DFT results

When the reaction CH3OH* → CH2OH* + H* on Mo(110) precovered with 2.3 (Cp) per nm² (1.75 nm² cell) is calculated with rev-vdW-DF2 (remark: this method missed its lab check on clean surfaces' barriers; any barrier to entering the layer is left out), the E_TS − E(gas-phase reactant) is 0.00 eV.
When Si₂H₆(a) → SiH₃SiH₂(a) + H(a) on the Ru(0001) surface with a preadsorbed oxygen density of 11.8 atoms/nm² (1.02 nm² cell) is calculated with rev-vdW-DF2 (remark: this method missed its lab check on clean surfaces' barriers; any barrier to entering the layer is left out), the E_TS − E(gas-phase reactant) is -0.48 eV.